First-principles data

compound	space group	case	method	result
HfPdCuSi2	I-4m2	(100) surface plane, d_slab = 5.6 Å	DFT-LDA	DOS within ~0.2 eV of E_F 0.749 states/eV per atom
orthorhombic tungsten monoboride	-	(100) surface plane, d_slab = 4.7 Å	GGA-PBEsol	DOS within ~0.2 eV of E_F 0.672 states/eV per atom
InBiO2	P63/mmc	-	r2SCAN meta-GGA	DOS within ~0.2 eV of E_F 0.129 states/eV per atom
IrCu2	P-3m1	-	WC	DOS within ~0.2 eV of E_F 0.678 states/eV per atom; Fermi velocity averaged over the Fermi surface 4.198 10⁵ m/s